First-principles data

* gas-phase dissociative ionization e⁻ + SeH(tBu) → Se(tBu)⁺ + H + 2 e⁻: PBE0-D3(BJ)//ωB97X-D3(BJ) (remark: not checked against measurements) thermochemical threshold energy at 0 K 11.46 eV
* Fe(NO)⁻ formation through loss of neutral CO in DEA to gaseous Fe(CO)(NO): r2SCAN-D4//ωB97X-D3(BJ) (remark: not checked against measurements) thermochemical threshold energy at 0 K 0.74 eV
* gas-phase dissociative electron attachment e⁻ + InH(OMe)2 → InH(OMe)⁻ + OCH3: r2SCAN-D4//ωB97X-D3(BJ) (remark: not checked against measurements) thermochemical threshold energy at 0 K 1.12 eV
* the gas-phase ion-pair formation e⁻ + HfH(NMe2)3 → HfH(NMe2)2⁺ + NMe2⁻ + e⁻: r2SCAN-D4//ωB97X-D3(BJ) (remark: not checked against measurements) thermochemical threshold energy at 0 K 9.42 eV
* gas-phase ion-pair formation e⁻ + Cu(allyl)2 → Cu(allyl)⁺ + allyl⁻ + e⁻: ωB97M-V//ωB97X-D3(BJ) (remark: not checked against measurements) thermochemical threshold energy at 0 K 8.15 eV
* gas-phase dissociative electron attachment e⁻ + AsH2(NEt2) → AsH2 + NEt2⁻: r2SCAN-D4//ωB97X-D3(BJ) (remark: not checked against measurements) thermochemical threshold energy at 0 K 1.35 eV
* Fe–F bond cleavage on electron attachment to gas-phase FeF giving F⁻ and neutral Fe: PBE0-D3(BJ)//ωB97X-D3(BJ) (remark: not checked against measurements; a ground state's spin is unsure) thermochemical threshold energy at 0 K 1.54 eV
* the gas-phase ion-pair formation e⁻ + TiCl(OEt) → TiCl⁻ + OEt⁺ (rearranged) + e⁻: PBE0-D3(BJ)//ωB97X-D3(BJ) (remark: not checked against measurements) thermochemical threshold energy at 0 K 10.04 eV